DFT results

Sc4Ni3Sn (space group C2/m) | vdW-DF2 | density of states within about 0.4 eV of the Fermi level: 0.745 states/eV per atom
VW2Si6 (space group I4/mmm) | SCAN+rVV10 | density of states within about 0.4 eV of the Fermi level: 0.245 states/eV per atom